- C<sub>3</sub>H<sub>6</sub>S [P2<sub>1</sub>/c], at a pressure of 3 GPa: rVV10 lowest zone-centre optic mode frequency (negative when imaginary) 52.91 cm^-1
- Ag1 Hg1 La4 Ni8 Sb6 [I-42m]: SevenNet-0 (machine-learned potential) formation energy per atom -0.61 eV/atom
- Ge3 H3 O6 Sc1 [R3m], at a pressure of 3 GPa: PBE0 calculated minimum vertical band gap 3.913 eV
- N2 V1 Zr1 [P3m1], +1% (0001) biaxial strain: DFT (LDA) density of electronic states g(E) within roughly 0.4 eV on either side of the Fermi level 0.622 states/eV per atom